Computed values

According to RPBE on r2SCAN geometries, dissolved Ga in TiSi (space group Pnma) (rich limits set by the pure elements or spontaneous vacancies, ignoring other compounds) (remark: not checked against measurements) has a Q_int (equilibrium, Ti-rich, from the most stable site) of 6.76 eV and a Q_int (equilibrium, Si-rich, from the most stable site) of 5.28 eV.
According to optB86b-vdW on r2SCAN geometries, dissolved Rh in TaN (space group P-62m) (rich limits set by the pure elements or spontaneous vacancies, ignoring other compounds) (remark: not checked against measurements; may not be converged with the cell's size; this route is in doubt) has a Q_int (equilibrium, Ta-rich, from the most stable site) of 6.16 eV and a Q_int (equilibrium, N-rich, from the most stable site) of 8.84 eV.
According to PBEsol on r2SCAN geometries, dissolved In in Pd2Si (space group P-62m) (rich limits set by the pure elements or spontaneous vacancies, ignoring other compounds) (remark: not checked against measurements) has a Q_int (equilibrium, Pd-rich, from the most stable site) of 5.01 eV and a Q_int (equilibrium, Si-rich, from the most stable site) of 3.46 eV.
At the optB86b-vdW on r2SCAN geometries level, dissolved Mg in NbSi2 (space group P6222) (rich limits set by the pure elements or spontaneous vacancies, ignoring other compounds) (remark: not checked against measurements) shows a Q_int (equilibrium, Nb-rich, from the most stable site) of 4.76 eV and a Q_int (equilibrium, Si-rich, from the most stable site) of 4.18 eV.
At the RPBE on r2SCAN geometries level, Nb solute in Ta4N5 (space group #87) (chemical potentials bounded by the elemental phases or spontaneous vacancy formation, competing compounds not considered) (remark: not checked against measurements) shows a Q_int (equilibrium, Ta-rich, from the most stable site) of 5.72 eV and a Q_int (equilibrium, N-rich, from the most stable site) of 7.49 eV.
According to optB86b-vdW on r2SCAN geometries, Sb solute in MoSi2 (molybdenum disilicide) (space group #139) (chemical potentials bounded by the elemental phases or spontaneous vacancy formation, competing compounds not considered) (remark: not checked against measurements; may not be converged with the cell's size; this route is in doubt) has a Q_int (equilibrium, Mo-rich, from the most stable site) of 8.44 eV and a Q_int (equilibrium, Si-rich, from the most stable site) of 7.75 eV.
At the PBEsol on r2SCAN geometries level, Ga solute in WSi2 (tungsten disilicide) (space group #139) (chemical potentials bounded by the elemental phases or spontaneous vacancy formation, competing compounds not considered) (remark: not checked against measurements; may not be converged with the cell's size; a lower, disordered structure isn't counted; this route is in doubt) shows a Q_int (equilibrium, W-rich, from the most stable site) of 6.94 eV and a Q_int (equilibrium, Si-rich, from the most stable site) of 6.27 eV.
At the optB86b-vdW on r2SCAN geometries level, Pt solute in Mo3Si (trimolybdenum silicide) (space group #223) (chemical potentials bounded by the elemental phases or spontaneous vacancy formation, competing compounds not considered) (remark: not checked against measurements; a lower, disordered structure isn't counted; this route is in doubt) shows a Q_int (equilibrium, Mo-rich, from the most stable site) of 7.34 eV and a Q_int (equilibrium, Si-rich, from the most stable site) of 6.12 eV.
According to optB86b-vdW on r2SCAN geometries, dissolved Au in ZrSi2 (space group Cmcm) (rich limits set by the pure elements or spontaneous vacancies, ignoring other compounds) (remark: not checked against measurements) has a Q_int (equilibrium, Zr-rich, from the most stable site) of 4.69 eV and a Q_int (equilibrium, Si-rich, from the most stable site) of 3.69 eV.